First-principles data

With MS-PBEl, we obtain for Nb2Co2SiGe (space group P-4m2, tetragonal) (ε_[001] = -1.2%, uniaxial) a m_e* of 0.23 m_0.
With DFT-PBEsol, we obtain for Li2CdGeSe2Te2 (space group Fmm2, orthorhombic) (remark: doubtful) a m_e* of 0.14 m_0.
With DFT-r2SCAN, we obtain for Mg2Cd2SSe2Te (space group Amm2) a m_e* of 0.18 m_0.
With DFT-r2SCAN, we obtain for BaCaScNbO6 (space group R3, rhombohedral) (remark: doubtful) a m_e* of 1.59 m_0.